Computed values

Compound, System, Functional, Remark, Result
adsorbed W cluster of size n = 4 on Al(111), unreacted with the surface, DFT (PBEsol), the same calculation in r2SCAN+rVV10 missed its lab check; rests on an intact structure that is metastable against reacting with the surface, energy of the heaped or upright form less the flat-lying form 0.87 eV
"the aqueous conversion of [Ba(OH)2(H2O)5] (distorted capped trigonal prismatic, singlet) to [Ba(OH)2(H2O)3] (trigonal bipyramidal, singlet)", balanced by liquid water, r2SCAN-D4/SMD//B3LYP-D4 with no outer waters, not checked against measurements, standard ΔG at 25 °C 18.8 kJ/mol